Calculated properties

| crystal | symmetry | system | method | result |
|---|---|---|---|---|
| C24H20N4 | No. 121 | - | HSE06 | calculated E_g^dir 3.95 eV; calculated band gap in the presence of spin-orbit coupling 3.90 eV |
| GeMoO6Sn | No. 102 | - | r²SCAN | electron band mass 8.30 m₀ |
| BaGe3Pt | No. 107 | - | r²SCAN | calculated E_gap 0.00 eV |
| AlNi2Ti5Zr2 | No. 127 | - | r²SCAN | DOS(E_F) 0.88 per eV per atom |
| MoNb4Ru3 | No. 47 | recoil-free γ-ray resonance absorption by ruthenium-99 | r²SCAN | mean IS (vs. metallic Ru) 0.02 mm/s |
| SnSi7N10 | Pc | - | r2SCAN shifted to the HSE06 gap | optical absorption edge at 1 μm⁻¹ (direct transitions only) 4.20 eV; calculated onset energy in excess of the band gap E_g 0.45 eV; optical absorption edge at 10 μm⁻¹ (direct transitions only) 4.61 eV; direct optical absorption coefficient α at λ = 589 nm 0.00 per μm; ideal solar cell efficiency η (thickness L = 0.5 μm, direct absorption) 0.0 % |
| As2BaZr | No. 160 | - | r2SCAN+rVV10 | interband ε_2 at 0.5 eV 2.9; interband ε_2 at 0.75 eV 5.8; interband ε_2 at 1 eV 15; interband ε_2 at 1.25 eV 18; interband ε_2 at 1.5 eV 16; interband ε_2 at 2 eV 8.3 |
| CeO6U2 | No. 71 | - | r2SCAN+U | partial DOS of Ce 5d states at E_F per eV and Ce atom 0.009; partial DOS of Ce 4f states at E_F per eV and Ce atom 0.79; partial DOS of U 6d states at E_F per eV and U atom 0.008; partial DOS of U 5f states at E_F per eV and U atom 0.57; partial DOS of O 2p states at E_F per eV and O atom 0.036 |